{"compound": "wurtzite aluminum nitride", "system": "v_N-Si_Al, charge -3, spin 1/2, about Cs symmetry, nucleus: Si with 3 Al at 2.32 to 2.35 Å and 2 N at 2.65 to 2.66 Å, part of the defect and with the most spin", "method": "HSE06", "remark": "the isotropic part lacks core polarization", "²⁹Si isotropic hyperfine coupling constant [MHz]": -901, "A_dip(²⁹Si) (A∥ = A_iso + 2A_dip) [MHz]": -30.1}
{"compound": "NH3 adsorbed on Al-terminated Ni2Al3(10-11)", "method": "rev-vdW-DF2", "adsorption zero-point energy difference, adsorbed minus free state [eV]": 0.1, "sum of net atomic Bader charges over the adsorbate [e]": -0.08, "work function change upon adsorption at one adsorbate per 1.21 nm² [eV]": -0.60, "wavenumber of the stiffest harmonic adsorbate mode [cm⁻¹]": 3408}
{"compound": "hydroxylated monoclinic HfO2(001), with 7.6 bridging OH per nm²", "system": "reaction O-H* + (O)2GaMe* → (O)3Ga* + CH4 (later ligand exchange; following O-H* + GaMe3 → O-GaMe2* + CH4 and then O-H* + O-GaMe2* → (O)2GaMe* + CH4; the grafted Ga is bonded to three O of the surface), 1.06 nm² supercell", "method": "RPBE//r2SCAN+rVV10", "remark": "not checked against measurements", "energy of reaction to the separated products at the best site found [eV]": 0.23}
{"compound": "reaction 4 Al(CH3CH(CH2)CH3)3(g) + Cu(acac)2(g) → CuAl2(s) + 2 Al(CH3CH(CH2)CH3)2(acac)(g) + 4 CH3CH(CH3)CH3(g) + 4 CH3C(CH2)CH3(g)", "system": "acac: acetylacetonate", "method": "rev-vdW-DF2", "remark": "this method missed its lab check, putting depositions too far uphill", "ΔE_rxn (electronic) [eV]": -5.74, "reaction Gibbs energy at 200 °C with all gaseous species at partial pressures of 1 bar [eV]": -9.30, "reaction Gibbs energy at 300 °C with all gaseous species at partial pressures of 1 bar [eV]": -10.00, "reaction Gibbs energy at 400 °C with all gaseous species at partial pressures of 1 bar [eV]": -10.69}
{"compound": "Al8SbAs7", "space_group": "No. 216", "system": "Co_i, alloy with an ordered atomic arrangement", "method": "r2SCAN", "remark": "this charge state isn't settled", "Bader charge on Co for defect charge state q = 0 [e]": -0.39}
{"compound": "surface reaction MoOCl4(ad) → MoCl4(ad) + O(ad) on the Si termination of tetragonal MoSi2(112) in the presence of preadsorbed Si (16.9 atoms per nm²)", "system": "surface cell area 1.24 nm²", "method": "RPBE//rev-vdW-DF2", "remark": "this method puts whole depositions too far uphill; the surface itself rearranges; the layer rearranges into a lower form than its reference; the layer has a lower arrangement that the search missed", "energy change of the surface reaction, each species adsorbed on its own [eV]": -1.35}
{"compound": "non-crystalline Ga-Zn oxide of metal composition Ga:Zn = 2:1", "system": "O atom (bonded to 1 Ga and 2 Zn at 1.83 to 1.95 Å), sample 6, generated by quenching, no defect introduced", "method": "LAK on r2SCAN geometries", "remark": "such values missed their lab check; a learned potential made the glass", "electric quadrupole coupling constant C_Q of the O-17 nucleus [MHz]": 3.69}
{"compound": "encounter complex in the gas-phase protolytic reaction of MoBr4 with HCOOH yielding Mo(HCOO)Br3 and HBr", "system": "S = 1", "method": "ωB97X-D3(BJ)", "H–Br separation for the bond created by the reaction [Å]": 2.33, "MBO(H–Br) for the bond formed during the reaction": 0.10}
{"compound": "hydroxyl-terminated bixbyite Y2O3(111) with 3.1 bridging OH groups per square nanometer", "system": "C atom (in C5HF6O2; bonded to O and 2 C; one of 2 alike) of reacted hexafluoroacetylacetone (enol) (split into C5HF6O2 (on Y) and H (on O)), 0.52 nm⁻² coverage", "method": "r2SCAN ΔSCF on r2SCAN+rVV10 geometries", "remark": "not checked against measurements; other products may be lower", "initial-state part of the C 1s shift (relative to C bonded to O and 2 C in gaseous Hhfac, a mean over 2 such atoms) [eV]": -1.15}
{"compound": "Pd(111) slab, initially bare, with Cl surface coverage of 7.6 atoms per square nanometre", "system": "0.79 nm² surface cell", "method": "r2SCAN+rVV10", "remark": "its electronic state is in doubt; r2SCAN+rVV10's magnetism here may be an artefact", "Q_Bader (mean, before modification) of surface Pd that ends up bonded to 1 added Cl [e]": -0.04, "mean net atomic charge (Bader) after modification, surface Pd with 1 added Cl neighbors [e]": 0.17, "d_bb(Pd–Pd), mean over intact back bonds, before modification, surface Pd bonded to 1 added Cl [Å]": 2.754, "final mean length of surviving Pd–Pd back bonds at surface Pd coordinated by 1 added Cl [Å]": 2.744}
{"compound": "a single Ni adatom at an A step (with a square microfacet) of Ir(111)", "method": "transition-state theory on RPBE with r2SCAN+rVV10's prefactor", "remark": "the same calculation in r2SCAN+rVV10 missed its lab check on barriers; functionals disagree on its spin", "interlayer mass-transport rate per path, hopping mechanism, downward, at 25 °C [s⁻¹]": 4.3e+06, "interlayer mass-transport rate per path, hopping mechanism, downward, at 100 °C [s⁻¹]": 6.4e+07, "interlayer mass-transport rate per path, hopping mechanism, downward, at 250 °C [s⁻¹]": 1.4e+09, "interlayer mass-transport rate per path, hopping mechanism, downward, at 400 °C [s⁻¹]": 7.8e+09}
{"compound": "zinc-blende GaP", "space_group": "F-43m", "system": "Nb on Ga's site, in the growth that favours it most, with chemical potentials relative to the elements of -1.22 eV for Nb and -0.06 eV for Ga", "method": "r2SCAN with HSE06 band edges", "remark": "not checked against measurements", "formation energy at the VBM for charge state +2 [eV]": 1.99, "formation energy at the VBM for charge state +1 [eV]": 2.08, "formation energy at the VBM for charge state 0 [eV]": 2.63, "formation energy at the VBM for charge state -1 [eV]": 4.76, "E_form (E_F at midgap) [eV]": 2.63}
{"compound": "a shorted capacitor of polar (Pca21) Hf0.5Zr0.5O2 (001) between Si-ended CoSi2(001) electrodes", "system": "8 cation planes thick, ordered alloy, fluorite-type CoSi2 strained to fit the film, abrupt single-domain model, polarization counted from cubic fluorite, with 1/2 O added for each outermost cation at its top interface, polarized away from the top interface, planes counted from the interface that the polarization points away from", "method": "r2SCAN+rVV10", "remark": "not checked against measurements; the electrode is strained by up to 5.1%", "DOS(E_F) of cation plane 7 [per eV per cation]": 0.0079, "DOS(E_F) of cation plane 8 [per eV per cation]": 0.22}
{"compound": "ferroelectric lithium niobate", "space_group": "No. 161", "system": "Cd_Li", "method": "HSE06", "remark": "this method missed its lab check on levels", "free-to-bound emission linewidth at 300 K (hole capture in charge state 0) [eV]": 0.60}
{"compound": "antipolar Pbca phase of Hf0.5Zr0.5O2 with Ba and Nb substituted on 6.25% and 12.5% of the cation sites, respectively", "system": "0 GPa, Hf13Zr13Nb4Ba2O64 quasirandom supercell, single configuration", "method": "PBEsol", "remark": "not checked against measurements", "ΔE vs. Pca2_1 [meV per formula unit]": -17.2}
{"compound": "the reactant complex of the gas-phase protolysis ZrCl4 + (CH3)2NNH2 → Zr(CH3N(CH3)NH)Cl3 + HCl", "system": "singlet", "method": "PW6B95-D3(BJ)//ωB97X-D3(BJ)", "remark": "not checked against measurements", "enthalpy change from the free reactants at 298 K [kJ mol⁻¹]": -104.2}
{"compound": "non-crystalline Ga-Zn oxide of metal composition Ga:Zn = 1:1", "system": "O atom (bonded to 2 Ga and 2 Zn; 3.00 Å from the defect) at an O vacancy with one H 2.2 Å away (charge -1; as H on metal; the missing O was bonded to 1 Ga and 3 Zn; the metals nearest to the vacant site are Ga at 1.5 Å, Zn at 1.7 Å, Zn at 1.8 Å, Zn at 2.0 Å and Ga at 3.3 Å)", "method": "HSE06 on r2SCAN geometries", "remark": "such values missed their lab check; a learned potential made the glass; metals trap two of the electrons", "electric quadrupole coupling constant C_Q of the O-17 nucleus [MHz]": -2.94}
{"compound": "OH-terminated α-Al2O3(0001) with a bridging OH density of 15.3 nm⁻²", "system": "ordered monolayer of the aminosilane C10H16F9NSi (O-H* + R-SiMe2(NMe2) → O-SiMe2R* + HNMe2, R = 1H,1H,2H,2H-perfluorohexyl)", "method": "rev-vdW-DF2", "remark": "this kind of calculation missed its lab check", "packing density with the lowest energy per molecule among 2.04, 2.56 and 3.41 [molecules/nm²]": 2.04}
{"compound": "GeSi3", "space_group": "P-4m2", "system": "Rh on Ge's site, an ordered alloy", "method": "DD-RSH-CAM", "remark": "less sure for a partly filled d or f shell; this method missed its lab check", "(0/-1) thermodynamic transition level below the conduction band edge [eV]": 0.17}
{"compound": "the reaction Al(CH3)2Cl* → Al(CH3)Cl* + CH3* on Al-terminated RuAl(100) precovered with 2.5 acac per nm²", "system": "1.61 nm² cell, acac: acetylacetonate", "method": "optB88-vdW//rev-vdW-DF2", "remark": "the same calculation in rev-vdW-DF2 missed its lab check on clean surfaces' barriers; the saddle has no imaginary mode on a rigid slab; it binds differently on the clean surface; the clean surface's cell may differ in width", "transition-state energy relative to that on the clean surface, both referenced to the gas phase [eV]": 0.04}
{"compound": "SiO2 on strained Si0.75Ge0.25(001), lattice-matched in-plane to Si", "system": "Si dangling bond (backed by two Si and one Ge, a centre of the Pb family) with added H near the interface, 0.9 angstroms inside the Si0.75Ge0.25 from interface 1", "method": "HSE06", "remark": "one site in one model; shallow levels aren't counted; a lower structure may be missing", "charge state with the lowest formation energy at every Fermi level in the Si0.75Ge0.25 gap [e]": 0.00}
{"compound": "H/Si(110) at a coverage of one H on every top-layer Si atom", "system": "etch step (*Si)(*SiH)2SiH + Br(g) → (*Si)(*SiH)2Si• + HBr(g) (Br• taking H), 1.25 nm² surface cell", "method": "HSE06-D3(BJ)//r2SCAN+rVV10", "remark": "not checked against measurements; without the halogen atom's spin-orbit coupling", "reaction energy from separated reactants to separated products [eV]": -0.52, "ΔE (separated reactants → adsorbed products) [eV]": -0.85}
{"compound": "zinc on the hafnium site near the interface of a-HfO2 on a-InGaZn4O7", "system": "5.9 Å inside a-HfO2 from interface #1, 6 oxygen neighbours, Fermi level at the amorphous InGaZn4O7 VBM, relative to bulk hcp Zn and hcp Hf", "method": "HISS", "remark": "one site in one model; a hybrid's energy for a metal is a doubtful reference; not checked against measurements", "formation energy, charge state -1 [eV]": 12.68, "formation energy, charge state -2 [eV]": 14.47}
{"compound": "a-In–Ga–Zn–O with cation ratio In:Ga:Zn = 4:1:1", "system": "O atom (bonded to 4 In; 2.80 Å from the defect) at an O vacancy holding two H (charge 0; as two H on metals; the missing O was bonded to 4 In; nearest metals In at 2.1 Å, In at 2.2 Å, In at 2.3 Å, In at 2.4 Å and Ga at 3.2 Å)", "method": "r2SCAN", "remark": "such values missed their lab check; a learned potential made the glass; the sign means little, as η is near 1", "electric quadrupole coupling constant C_Q of the O-17 nucleus [MHz]": -2.73, "quadrupole asymmetry parameter η": 0.98}